Compound & System & Functional & Remark & ¹⁷O quadrupole coupling C_Q (eQV_zz/h) [MHz] \\
\hline
amorphous InGaZnO$_4$ & O atom (bonded to 1 Ga and 2 Zn at 1.83 to 2.02 Å), defect-free, quenched sample 8 & HSE06 on r2SCAN geometries & such values missed their lab check; a learned potential made the glass & 5.39 \\